Computed values

| formula | space group | system | functional | surface energy per unit area [J/m²] |
|---|---|---|---|---|
| PbTi3O7 (0 1 0) surface | P2_1/m, No. 11 | - | r²SCAN | 0.8 |
| Zr5CuSb3 (10-10) surface | P6_3/mcm, No. 193 | - | r²SCAN | 1.2 |
| ordered BeGe0.5Si0.5P2 (1 1 0) surface | I-4, No. 82 | - | r²SCAN+rVV10 | 1.3 |
| Mg5Pd2 (10-10) surface | P6_3/mmc, No. 194 | - | r²SCAN | 1.0 |
| AlF3 | Pm-3m | (211) surface | r²SCAN | 1.1 |
| BiPtTe (1 0 0) surface | P2_13, No. 198 | - | r²SCAN+rVV10 | 0.6 |
| Sc2UO6 (1 0 1) surface | P4_2/mnm, No. 136 | - | r²SCAN | 1.2 |
| Cu6Sn5 (1 1 -2) surface | C2/c, No. 15 | - | r²SCAN | 0.9 |